Computed values

At the transition-state theory on ωB97M-V//r²SCAN+rVV10 with a CCSD(T) cluster correction level, the reaction SiH2Cl* + H* → SiH2* + HCl(g) (elimination from an adsorbed fragment; the group's Cl leaves with the other site's H, and its Si atom bonds to that site) at an atom of a step's edge and a top atom bonded to it (Si-SiH2Cl and C-H) on otherwise H-terminated 4H-SiC(000-1) with bilayer steps (2.62 nm² simulation cell) (remark: not checked against measurements) shows a log10 of the rate constant in s⁻¹ at 1100 °C of 1.7, a log10 of the rate constant in s⁻¹ at 1350 °C of 3.4 and a log10 of the rate constant in s⁻¹ at 1600 °C of 4.7.

At the HISS + one-dimensional multiphonon theory with HSE06 coupling level, Y replacing Hf in zircon-type hafnium orthosilicate (total spin moment of 1 μB in the 0 charge state and 0 μB in the -1 charge state) (remark: the carrier changes its orbital on the way; from an extrapolated curve; other routes probably dominate; near or past the s-wave limit, so it only shows fast capture; such values missed their lab check badly, and real capture can be far faster) shows a direct multiphonon hole capture cross-section at 300 K, charge state -1 of 1.9e-14 cm².

At the r²SCAN ΔSCF on r²SCAN+rVV10 geometries level, a Sb atom (in C4H12N2Sb; bonded to 2 N, and to O of the surface) of the adsorbed product of the step O-H* + Sb(NMe2)3 → O-Sb(NMe2)2* + HNMe2 on hydroxylated monoclinic HfO$_2$(-111) surface (2.3 terminal OH/nm², 2.3 bridging OH/nm²) (adsorption density 0.76 nm⁻²) (remark: not checked against measurements; the product may have lower forms) shows an initial-state part of the Sb 3d5/2 shift (relative to Sb bonded to 3 N in gaseous Sb(NMe2)3) of 1.57 eV.

According to HISS, a Si vacancy near the Al$_2$O$_3$/Si(001) interface (0.2 Å into the Si from interface 1, the upper (001) face of Si against Al2O3, at a site bonded to 2 O + 2 Si, Fermi level at the VBM of Si, against Si) (remark: one site in one model; includes a wider rearrangement of the stack; the carrier is trapped on other atoms nearby; its rebonding leaves an atom further out short of a bond; not checked against measurements) has a defect formation energy in charge state -2 of 4.96 eV.

At the harmonic transition-state theory on RPBE//rev-vdW-DF2 level, bond scission in adsorbed COOH yielding CO$_2$* + H* on the Si/Ti-terminated (131) plane of the C54 polymorph of TiSi$_2$ (Miller indices for a < b < c) shows a log10(k$_1$/s⁻¹), forward step, T = 200 °C of 9.8, a log10(k$_1$/s⁻¹), forward step, T = 300 °C of 10.4, a log10(k$_1$/s⁻¹), forward step, T = 400 °C of 10.8 and a base-10 logarithm of the per-site reverse rate constant in s⁻¹ at 300 °C and unit coverages of 4.8.

At the HSE06 level, Zn replacing Ti in tetragonal strontium titanium oxide (charge -1, spin 1/2, about C1 symmetry, nucleus: O with 1 Ti at 1.83 Å, 1 Zn at 2.06 Å and 3 Sr at 2.60 to 2.81 Å, 3.04 Å from the atom with the most spin) (remark: this charge is never the stable one; some of the distortion may be the host's own) shows a principal component of A(¹⁷O) with the smallest absolute value of -2.19 MHz, a ¹⁷O HFC principal value A$_{ii}$ (second largest in magnitude) of -2.21 MHz, a principal component of A(¹⁷O) with the largest absolute value of -12.0 MHz and an A$_{iso}$^core(¹⁷O) of 2.68 MHz.

At the r²SCAN ΔSCF on r²SCAN+rVV10 geometries level, a Si atom (in ClH2Si; bonded to 2 H and Cl, and to O of the surface) of reacted SiH2Cl2 (split into ClH2Si (on O) and Cl (on Al)) on OH-terminated α-Al$_2$O$_3$(1-102) with terminal and bridging OH densities of 4.1 and 4.1 nm⁻², respectively (adsorption density 0.82 nm⁻²) (remark: its lab check passed, but had no case like this; other products may be lower) shows a Si 2p3/2 core ionization energy (relative to the vacuum level of the surface with no adsorbate, calibrated using one experimental peak) of 108.21 eV.

At the r²SCAN+rVV10 level, F-terminated rutile GeO$_2$(110) (terminal fluorine 5.6 nm⁻², bridging fluorine 5.6 nm⁻²) with HF then adsorbed at a coverage of 1.9 nm⁻² (in-plane supercell area: 1.07 nm2) (remark: sensitive to the slab's thickness) shows a mean net atomic charge (Bader) of added H with 1 F neighbors of 0.75 e and an average H–F distance for added H with 1 bonded F neighbours of 0.936 Å.